Computed values

PBEsol on rescaled r²SCAN geometries gives H trapped at a vacancy in Ta in P42/mnm (the lowest of the inequivalent Ta sites, vacancies in equilibrium, under 1 bar of H2, if no compound forms) (remark: not checked against measurements) a log₁₀ ceq (dissolved H atoms per host atom, T = 100 °C) of -32.2, a log₁₀ ceq (dissolved H atoms per host atom, T = 400 °C) of -19.5 and a log₁₀ ceq (dissolved H atoms per host atom, T = 800 °C) of -13.6. r²SCAN+rVV10 on rescaled r²SCAN geometries gives interstitial H in MoSi2 in I4/mmm (under 1 bar of H2, if no compound forms) (remark: not checked against measurements) a log₁₀ ceq (dissolved H atoms per host atom, T = 100 °C) of -20.0, a log₁₀ ceq (dissolved H atoms per host atom, T = 400 °C) of -12.6 and a log₁₀ ceq (dissolved H atoms per host atom, T = 800 °C) of -9.2.